Calculated properties

Calculations on substitutional Sn on the Cr site in VCr<sub>3</sub>MgS<sub>8</sub> in R3m, no. 160 (1 out of 6) with DFT-PBEsol (remark: doubtful: the moment doesn't fit the electron count, so bands are partly filled on this k-mesh) yield a net spin moment of the cell of 15.78 μB and a largest spin moment on one atom of 2.705 μB.
With mBEEF, we obtain for a neutral Pt vacancy (site 2 of 4) in HfPt9Sn2 in P4/mmm (24-atom cell, from the pure elements) (remark: doubtful: it includes the strain energy of another functional's geometry) a formation energy of 0.63 eV.
With r2SCAN+rVV10, we obtain for substitutional Rh on the Si site in thortveitite-type In<sub>2</sub>Si<sub>2</sub>O<sub>7</sub> (1 out of 6) a substitution energy of 8.77 eV.
Calculations on the (100) surface of MgPtIn in I4mm (15.6 Å film) with r2SCAN+SOC yield a work function of 3.93 eV.
Calculations on Ni<sub>2</sub>BaGe in R-3m, no. 166 with DFT-PBEsol yield an elastic constant C13 of 30.96 GPa, an elastic constant C33 of 110.3 GPa, an elastic constant C44 of 11.88 GPa, a Poisson's ratio (Hill average) of 0.328, a longitudinal speed of sound in a polycrystal of 4.064 km/s and a transverse speed of sound in a polycrystal of 2.057 km/s.
With TASK, we obtain for a sheet of PtS2 in P63mc (4 layers) (remark: doubtful) an electron affinity of 4.76 eV.
With HISS, we obtain for substitutional Ga on the Si site in RhRuMgSi in F-43m, no. 216 (1 out of 8) a density of states within about 0.4 eV of the Fermi level of 0.225 states/eV per atom.
With HISS, we obtain for the (11-20) surface of InKSbH in R3m, no. 160 (9.1 Å slab) a calculated smallest direct gap of 1.925 eV.